the NiSi film grown by thermal ALD from sequential NiCl₂ and SiH₂Cl₂ exposures, in that order, on Ni/Si-terminated NiSi(111) (doses: 10 Pa for 2 s then 100 Pa for 10 s, with 5 s purges) was studied in a mean-field microkinetic model on RPBE//rev-vdW-DF2 (worse than guessing on published processes) (remark: this model missed its lab check; growth from the precursor alone may be false; no growth of NiSi; that may be false, as this functional puts deposition too far uphill; not yet steady), where its net number of Ni atoms deposited per unit area per cycle at 200 °C equals 0.00 atoms/nm² and its net number of Si atoms deposited per unit area per cycle at 200 °C equals 0.00 atoms/nm².

Within a mean-field microkinetic model on r2SCAN+rVV10//rev-vdW-DF2 (worse than guessing on published processes), thermal ALD of Ni2Si on Ni-terminated δ-Ni2Si(100) (axes b < a < c) from Ni(CH2CHCH2)Cp, then Si3H8 (doses: 10 Pa for 2 s then 100 Pa for 10 s, with 5 s purges) (remark: this model missed its lab check; growth from the precursor alone may be false; the precursor already loosens a ligand as it lands; the model has no sink for the precursor's carbon, so any that stays limits growth; saturation is unsure, as dense layers rebuild the surface; no growth of Ni2Si, with solid C favoured; that may be false, as this functional puts deposition too far uphill; a gap in growth may be false, as a full layer can jam in the model) is found to have a net number of Ni atoms deposited per unit area per cycle at 200 °C of 0.00 atoms/nm², a net number of Si atoms deposited per unit area per cycle at 200 °C of 0.00 atoms/nm², a net number of Ni atoms deposited per unit area per cycle at 300 °C of 0.00 atoms/nm², a net number of Si atoms deposited per unit area per cycle at 300 °C of 0.00 atoms/nm², a net number of Ni atoms deposited per unit area per cycle at 400 °C of 0.00 atoms/nm² and a net number of Si atoms deposited per unit area per cycle at 400 °C of 0.00 atoms/nm².